[PBEsol ΔSCF on r2SCAN+rVV10 geometries] pristine W(110), surface W atom (bonded to 10 W, and to N of the adsorbate; 0.1 Å above the adsorbate-free surface's top heavy atom; one of 4 alike) beside the adsorbed product of the step N2H4 → NH2* + NH2* (N2H4 dissociates at its N-N bond), coverage 0.88 per nm² (remark: its lab check passed, but had no case like this; the product may have lower forms): W 4f7/2 binding energy (referenced to the Fermi level, calibrated to one measured line) = 31.22 eV, W 4f7/2 core-level shift with respect to the substrate line = -0.17 eV
[LC-ωPBE-D3(BJ)/SMD//B3LYP-D4 with no outer waters] the aqueous conversion of [Zn(C2H8N2)3]²⁺ (octahedral, singlet, ligand bound by 6 amine N) to [Zn(C2H8N2)3(H2O)]²⁺ (octahedral, singlet, ligand bound by 5 amine N), balanced by liquid water; ligand, in any protonation state: ethylenediamine (remark: not checked against measurements): standard Gibbs energy change at 25 °C = 35.6 kJ/mol
[RPBE//r2SCAN+rVV10] initially bare GaN(10-10), after adsorbing 8.1 F per nm², reaction F(g) → F(surface), 0.99 nm² cell (remark: not checked against measurements; a rebuilt layer, which a real surface needn't reach): mean ΔE_rxn from zero up to this coverage = -4.19 eV
[r2SCAN meta-GGA] a-InGaZnO (In:Ga:Zn = 2:3:1), In atom (bonded to 5 O; 3.46 Å from the defect) at an O vacancy holding one H (charge +1; as H on metal; the missing O was bonded to 1 In and 2 Ga; nearest metals Ga at 1.6 Å, In at 2.5 Å, Ga at 2.8 Å, Ga at 2.8 Å and In at 3.2 Å) (remark: not checked against measurements; a learned potential made the glass; includes a lasting rearrangement of the glass; without the cell's charged background, about 0.2 eV higher per unit of positive charge; with the core hole its sign may differ): initial-state ΔBE(In 1s) vs. the In mean in the defect-free film = 0.36 eV, initial-state In 1s core-level binding energy shift relative to the same atom in the defect-free structure = -0.03 eV